DFT-r2SCAN gives Ti6CuNi (P4/mmm) a mean atomic volume of 15 A^3/atom. DFT-r2SCAN predicts that CaIrAl5Ga (P4mm) (remark: doubtful) has a mixing energy relative to CaIrGa6 and CaIrAl6 in the P4/mmm structure of -81.70 meV/atom. BLYP+SOC gives CsNa2H3(100) (Immm) (8.2 Å film) an electron affinity (EA) of 0.8 eV. r2SCAN+D3(BJ)-ATM gives Au5Zn2(001) (C2/c) (11.0 Å film) (remark: doubtful: it includes the strain energy of another functional's geometry) a surface energy γ of 1.1 J/m^2. DFT-r2SCAN gives Pd7SiAl8 (Fd-3m) (far pair) an average DOS within approximately ±0.4 eV of the Fermi level of 0.254 states/eV per atom. r2SCAN+SOC predicts that K2AgAuSeS (Cm) has an E_f of -0.8 eV atom⁻¹. DFT-PBEsol gives Cd3HgS2Se2 (R3m) a G_Hill of 16.04 GPa, a modulus of elasticity (Hill average) of 43.93 GPa, an elastic modulus C11 of 83.01 GPa, an elastic modulus C12 of 44.92 GPa and an elastic modulus C13 of 39.87 GPa. DFT-r2SCAN gives ZrPd5In4(110) (P4/mmm) (4.7 Å film) a surface energy γ of 0.9 J/m^2. LDA+U gives an isolated sheet of MnAs2F12 (P-1) (1 layer) a valence band maximum below the vacuum level of 8.9 eV. PBEsol+DMFT gives neutral Co(Ge) in Ru3Co3Ge2Si4 (Amm2) (36-atom cell) a largest persistent d-electron local moment in the paramagnet of 0.936 μ_B and a largest instantaneous d-shell magnetic moment of 1.583 μ_B. DFT-HSE06 predicts that SrInN(100) (P4/nmm) (7.7 Å film) (remark: doubtful: this k-mesh is coarse for a metal) has an electron affinity (EA) of 3.1 eV. DFT-r2SCAN predicts that Ge(Al) in InAlS2 (Ima2) (1 in 8) has a lattice parameter a of 6.908 Å, a unit cell dimension b of 9.234 Å, a cell parameter along the c axis of 6.080 Å, a doped-site bond distance d_avg, averaged over the 4 nearest neighbours of 2.383 Å and a relative change in mean atomic volume of 1.178 %. HSEsol gives K2SCl4Br2(101) (I4/m) (22.7 Å film) a calculated band-gap energy of 2.6 eV. DFT-PBEsol gives neutral V(Zn) in IrRh6Zn (P4/mmm) (32-atom cell) an average DOS within approximately ±0.4 eV of the Fermi level of 1.126 states/eV per atom. PET-OMat-S (machine-learned potential) predicts that Mg2Pb3Se3S2 (Imm2) has a mean atomic volume of 25 A^3/atom. DFT-PBEsol gives neutral V(Cu) (site 4 of 4) in Au3Cu7 (P-1) (30-atom cell, Cu-rich) a defect formation energy of 0.9 eV. DFT-r2SCAN gives IrBiS(100) (Pca21) (6.1 Å film) a surface energy γ of 0.9 J/m^2. DFT-PBEsol gives CsRbS2 (Imm2) a mean atomic volume of 39 A^3/atom. DFT-r2SCAN predicts that In(Zn) in LaAuZnAs2 (P3m1) (1 in 9) has an energy of substitution of 0.6 eV. PBEsol+DMFT predicts that neutral Co(Pt) in FeCo2Pt (P4/mmm) (32-atom cell) has a largest persistent d-electron local moment in the paramagnet of 2.491 μ_B and a largest instantaneous d-shell magnetic moment of 2.749 μ_B. DFT-r2SCAN gives Ca2MgRh3 (P63/mmc) a mean atomic volume of 18 A^3/atom. DFT-r2SCAN gives Ta(Mo) in ScHfMo4 (F-43m) (1 in 16) a lattice parameter a of 7.573 Å, a doped-site bond distance d_avg, averaged over the 6 nearest neighbours of 2.707 Å and a relative change in mean atomic volume of 0.682 %. TASK predicts that Pt(Bi) (site 2 of 2) in BiTaO4 (bismuth tantalate) (P-1) (1 in 4) has a total spin moment per cell of 0.991 μ_B and a maximum spin magnetic moment on a single atom of 0.551 μ_B. PET-MAD-S 1.6 (machine-learned potential) predicts that Sr3Ca4 (I4/mmm) (remark: doubtful: it relaxed to a cell whose proportions differ from the given one's by over 8%) has an E_f of 0.0 eV atom⁻¹.